With LAK on r2SCAN geometries, we obtain for an O atom (bonded to 2 In and 1 Zn; 3.46 Å from the defect) at interstitial H (charge -1; as a hydroxyl; nearest metals In at 2.3 Å, Zn at 2.3 Å, In at 2.4 Å, In at 2.5 Å and In at 2.9 Å) in amorphous InZnO_x (In/Zn = 2/1) (remark: such values missed their lab check; a learned potential made the glass; it may ionize in a larger cell; metals trap two of the electrons, and in HSE06 such forms are almost never as stable as charge +1; includes a lasting rearrangement of the glass) a ¹⁷O quadrupole coupling C_Q (eQV_zz/h) of 2.37 MHz.

Calculations on an O atom (bonded to 1 In, 1 Ga and 1 Zn; 3.14 Å from the defect) at interstitial H (charge +1; as a hydroxyl; nearest metals Ga at 2.4 Å, In at 2.6 Å, Zn at 3.2 Å, Zn at 3.4 Å and Ga at 3.8 Å) in a-InGaZnO$_{4}$ at a low density of 5.24 g/cm³ with r²SCAN (remark: such values missed their lab check; a learned potential made the glass; the structure isn't a minimum in HSE06) yield a ¹⁷O quadrupole coupling C_Q (eQV_zz/h) of 4.05 MHz and an EFG asymmetry parameter η of 0.07.

With LAK on r2SCAN geometries, we obtain for an O atom (bonded to 4 In; 3.25 Å from the defect) at an O vacancy holding one H (charge +1; as H on metal; the missing O was bonded to 2 In, 1 Ga and 1 Zn; nearest metals In at 2.1 Å, Zn at 2.2 Å, In at 2.2 Å, Ga at 2.4 Å and In at 3.6 Å) in amorphous phase of In-Ga-Zn-O with 10:1:1 cation stoichiometry (remark: such values missed their lab check; a learned potential made the glass) a ¹⁷O quadrupole coupling C_Q (eQV_zz/h) of -2.87 MHz.

With r2SCAN with semicore states, we obtain for an O atom (bonded to 4 Zn at 1.94 to 2.05 Å) in amorphous phase of In-Ga-Zn-O with 1:1:4 cation stoichiometry (defect-free, quenched sample 4) (remark: such values missed their lab check; a learned potential made the glass) a ¹⁷O quadrupole coupling C_Q (eQV_zz/h) of 3.82 MHz.